crystal, space group, functional, result, measured
Cs3La2TbTe6, "C2/m, #12", r2SCAN+rVV10 shifted to the HSE06 gap, long-wavelength index of refraction 2.43; electronic dielectric constant 5.88; real refractive index (589 nm) 2.71; optical birefringence (λ → ∞) 0.114; birefringence at a wavelength of 589 nm 0.206; optical absorption edge at 1 μm⁻¹ (direct transitions only) 2.69 eV, -
ordered Cs0.5Rb0.5PbF3, "Amm2, #38", r2SCAN shifted to the HSE06 gap, long-wavelength index of refraction 1.65; electronic dielectric constant 2.74; real refractive index (589 nm) 1.68; optical birefringence (λ → ∞) 0.017; birefringence at a wavelength of 589 nm 0.021; νd 31, -
AsCsCuRb, "Ama2, #40", r2SCAN+rVV10 shifted to the HSE06 gap, long-wavelength index of refraction 2.52; electronic dielectric constant 6.34; real refractive index (589 nm) 3.16; optical birefringence (λ → ∞) 0.309; birefringence at a wavelength of 589 nm 0.745; optical absorption edge at 1 μm⁻¹ (direct transitions only) 1.97 eV, -
Na2NpPuN4, P2/m, r2SCAN shifted to the HSE06 gap, long-wavelength index of refraction 2.98; electronic dielectric constant 8.86; real refractive index (589 nm) 3.21; optical birefringence (λ → ∞) 1.187; birefringence at a wavelength of 589 nm 1.062; optical absorption edge at 1 μm⁻¹ (direct transitions only) 1.40 eV, -
CuMgO2, "P21/m, #11", r2SCAN shifted to the HSE06 gap, long-wavelength index of refraction 2.06; electronic dielectric constant 4.25; real refractive index (589 nm) 2.16; optical birefringence (λ → ∞) 0.409; birefringence at a wavelength of 589 nm 0.508; νd 13, -
Cl6PaRbTl, "P-31c, #163", r2SCAN+rVV10 shifted to the HSE06 gap, long-wavelength index of refraction 1.68; electronic dielectric constant 2.82; real refractive index (589 nm) 1.70; optical birefringence (λ → ∞) 0.035; birefringence at a wavelength of 589 nm 0.037; νd 41, -
Br4FeLiRb, "I-4, #82", r2SCAN+U+rVV10 shifted to the HSE06 gap, long-wavelength index of refraction 1.66; electronic dielectric constant 2.76; real refractive index (589 nm) 1.69; optical birefringence (λ → ∞) 0.071; birefringence at a wavelength of 589 nm 0.079; νd 32, -
FeO6Ra2W, "I4/mmm, #139", r2SCAN+U shifted to the HSE06 gap, long-wavelength index of refraction 2.21; electronic dielectric constant 4.89; real refractive index (589 nm) 2.31; optical birefringence (λ → ∞) 0.032; birefringence at a wavelength of 589 nm 0.055; optical absorption edge at 1 μm⁻¹ (direct transitions only) 2.99 eV, -
AgF6Ir, "I-4m2, #119", r2SCAN shifted to the HSE06 gap, long-wavelength index of refraction 1.75; electronic dielectric constant 3.06; real refractive index (589 nm) 1.84; optical birefringence (λ → ∞) 0.056; birefringence at a wavelength of 589 nm 0.041; optical absorption edge at 1 μm⁻¹ (direct transitions only) 2.47 eV, -
S2Br2, Aea2, r2SCAN+rVV10 shifted to the HSE06 gap, long-wavelength index of refraction 2.28; electronic dielectric constant 5.19; real refractive index (589 nm) 2.47; optical birefringence (λ → ∞) 0.623; birefringence at a wavelength of 589 nm 0.820; νd 7.3, -
F12InK6, "R-3, #148", r2SCAN shifted to the HSE06 gap, long-wavelength index of refraction 1.41; electronic dielectric constant 1.99; real refractive index (589 nm) 1.43; optical birefringence (λ → ∞) 0.007; birefringence at a wavelength of 589 nm 0.007; νd 27, -
Cs6Au2Br3Cl, C2/m, r2SCAN+rVV10 shifted to the HSE06 gap, long-wavelength index of refraction 1.79; electronic dielectric constant 3.20; real refractive index (589 nm) 1.85; optical birefringence (λ → ∞) 0.003; birefringence at a wavelength of 589 nm 0.008; νd 16, -
I6LiRbTe, "P312, #149", r2SCAN shifted to the HSE06 gap + SOC, long-wavelength index of refraction 2.43; electronic dielectric constant 5.92; real refractive index (589 nm) 3.24; optical birefringence (λ → ∞) 0.098; birefringence at a wavelength of 589 nm 0.451; optical absorption edge at 1 μm⁻¹ (direct transitions only) 2.11 eV, -
α-quartz BeF2, "P3121, #152", r2SCAN shifted to the HSE06 gap, long-wavelength index of refraction 1.33; electronic dielectric constant 1.76; real refractive index (589 nm) 1.33; optical birefringence (λ → ∞) 0.001; birefringence at a wavelength of 589 nm 0.001; νd 160, BeF2 (amorphous): refractive index 1.275 (at 589 nm)
C18H10FeN6Ni, Pnnm, r2SCAN+rVV10 shifted to the HSE06 gap, long-wavelength index of refraction 1.91; electronic dielectric constant 3.65; real refractive index (589 nm) 1.99; optical birefringence (λ → ∞) 0.283; birefringence at a wavelength of 589 nm 0.313; νd 14, -
RuOsSb4, P2/m, r2SCAN shifted to the HSE06 gap, long-wavelength index of refraction 4.16; electronic dielectric constant 17.3; real refractive index (589 nm) 4.62; optical birefringence (λ → ∞) 0.663; birefringence at a wavelength of 589 nm 0.846; optical absorption edge at 1 μm⁻¹ (direct transitions only) 1.21 eV, -